First-principles data

ZnCdTe2 (space group P-4m2), 2 + 2 superlattice; rVV10; computed band gap 0.6 eV
3R-TaSe2 (space group R3m), at 4 GPa; r2SCAN+D3(BJ); lowest ω_opt(Γ) (< 0 if imaginary) 148.3 cm-1